Simulation summary

A Zn atom (bonded to 4 O; 2.61 Å from the defect) at interstitial H (charge +1; as a hydroxyl; nearest metals Zn at 2.3 Å, Zn at 2.4 Å, Zn at 2.6 Å, Zn at 2.6 Å and Zn at 2.6 Å) in amorphous In-Zn oxide (In:Zn = 1:2) was studied in r²SCAN (remark: such values missed their lab check; a learned potential made the glass), where its ⁶⁷Zn NQCC (C_Q) equals 25.3 MHz and its EFG tensor asymmetry equals 0.78.

Within LAK on r2SCAN geometries, a Zn atom (bonded to 4 O; 3.56 Å from the defect) at interstitial H (charge -1; as H on metal; nearest metals Zn at 1.7 Å, Zn at 1.8 Å, Zn at 2.8 Å, Zn at 3.3 Å and Zn at 3.4 Å) in amorphous Ga-Zn oxide (Ga:Zn = 1:5) (remark: such values missed their lab check; a learned potential made the glass; usually not the lowest form at this charge) is found to have a ⁶⁷Zn NQCC (C_Q) of 26.4 MHz.

A Zn atom (bonded to 4 O; to 5 O without the defect; 3.11 Å from the defect) at interstitial H (charge -1; as a hydroxyl; nearest metals Ga at 2.3 Å, Zn at 2.4 Å, In at 2.9 Å, Zn at 3.1 Å and In at 3.3 Å) in amorphous 2:1:2 indium-gallium-zinc oxide was studied in HSE06 on r2SCAN geometries (remark: such values missed their lab check; a learned potential made the glass; the structure isn't a minimum in HSE06; metals trap two of the electrons, and in HSE06 such forms are almost never as stable as charge +1; includes a lasting rearrangement of the glass), where its ⁶⁷Zn NQCC (C_Q) equals 21.5 MHz.

Within HSE06 on r2SCAN geometries, a Zn atom (bonded to 4 O; 2.42 Å from the defect) at interstitial H (charge -1; as a hydroxyl; nearest metals Zn at 2.3 Å, Zn at 2.4 Å, Zn at 2.5 Å, Zn at 2.5 Å and Zn at 2.5 Å) in amorphous InZnO_x (In/Zn = 1/3) (remark: such values missed their lab check; a learned potential made the glass; it may ionize in a larger cell; metals trap two of the electrons, and in HSE06 such forms are almost never as stable as charge +1) is found to have a ⁶⁷Zn NQCC (C_Q) of 17.3 MHz.

A Zn atom (bonded to 4 O; 3.47 Å from the defect) at interstitial H (charge +1; as a hydroxyl; nearest metals Ga at 2.4 Å, Zn at 2.4 Å, Zn at 2.5 Å, Zn at 2.9 Å and Zn at 3.0 Å) in amorphous GaZnO_x (Ga/Zn = 1/2) was studied in LAK on r2SCAN geometries (remark: such values missed their lab check; a learned potential made the glass; includes a lasting rearrangement of the glass; the sign means little, as η is near 1), where its ⁶⁷Zn NQCC (C_Q) equals 22.3 MHz.

Within LAK on r2SCAN geometries, a Zn atom (bonded to 5 O at 1.95 to 2.49 Å) in amorphous GaZnO_x (Ga/Zn = 5/1) (quenched structure 8, no defects) (remark: such values missed their lab check; a learned potential made the glass; the sign means little, as η is near 1) is found to have a ⁶⁷Zn NQCC (C_Q) of 17.9 MHz.

A Zn atom (bonded to 3 O at 1.81 to 2.02 Å) in amorphous In-Ga-Zn oxide (In:Ga:Zn = 2:1:3) (defect-free, quenched sample 5) was studied in LAK on r2SCAN geometries (remark: such values missed their lab check; a learned potential made the glass), where its ⁶⁷Zn NQCC (C_Q) equals 51.6 MHz.

A Zn atom (bonded to 5 O; 3.98 Å from the defect) at interstitial H (charge -1; as H on metal; nearest metals Ga at 1.6 Å, Zn at 2.1 Å, In at 2.8 Å, Zn at 3.0 Å and Zn at 3.2 Å) in amorphous 1:2:1 indium-gallium-zinc oxide was studied in LAK on r2SCAN geometries (remark: such values missed their lab check; a learned potential made the glass; usually not the lowest form at this charge), where its ⁶⁷Zn NQCC (C_Q) equals -25.0 MHz.

Within LAK on r2SCAN geometries, a Zn atom (bonded to 4 O; 3.71 Å from the defect) at an O vacancy (charge 0; the missing O was bonded to 1 In and 2 Zn; nearest metals Zn at 1.7 Å, In at 1.8 Å, Zn at 2.4 Å, In at 3.5 Å and In at 3.5 Å) in amorphous In-Zn oxide (In:Zn = 2:1) (remark: such values missed their lab check; a learned potential made the glass; includes a lasting rearrangement of the glass) is found to have a ⁶⁷Zn NQCC (C_Q) of 15.3 MHz.

Within r²SCAN, a Zn atom (bonded to 3 O and 1 H; to 4 O without the defect; 1.68 Å from the defect) at interstitial H (charge -1; as H on metal; nearest metals Zn at 1.7 Å, Zn at 1.7 Å, Zn at 2.6 Å, In at 2.6 Å and In at 3.3 Å) in amorphous InZnO_x (In/Zn = 1/5) (remark: such values missed their lab check; a learned potential made the glass; usually not the lowest form at this charge) is found to have a ⁶⁷Zn NQCC (C_Q) of 10.3 MHz and an EFG tensor asymmetry of 0.36.

A Zn atom (bonded to 4 O; 3.73 Å from the defect) at interstitial H (charge -1; as a hydroxyl; nearest metals Zn at 2.3 Å, Zn at 2.5 Å, Zn at 2.5 Å, Zn at 2.6 Å and Ga at 2.9 Å) in amorphous In-Ga-Zn oxide (In:Ga:Zn = 1:1:4) was studied in LAK on r2SCAN geometries (remark: such values missed their lab check; a learned potential made the glass; it may ionize in a larger cell; metals trap two of the electrons, and in HSE06 such forms are almost never as stable as charge +1; includes a lasting rearrangement of the glass), where its ⁶⁷Zn NQCC (C_Q) equals 32.4 MHz.

Within r²SCAN, a Zn atom (neighbours O at 1.94, 1.99, 2.02 and 2.08 Å; nearest metal Ga at 3.08 Å; 3.8 Å from the defect) at an O vacancy (charge +2; the missing O was bonded to 1 In, 2 Ga and 1 Zn; nearest metals In at 2.0 Å, Ga at 2.0 Å, Zn at 2.2 Å, Ga at 2.4 Å and Ga at 3.4 Å) in amorphous In-Ga-Zn oxide (In:Ga:Zn = 2:3:1) (remark: such values missed their lab check; a learned potential made the glass; includes a lasting rearrangement of the glass) is found to have a ⁶⁷Zn NQCC (C_Q) of 22.1 MHz and an EFG tensor asymmetry of 0.61.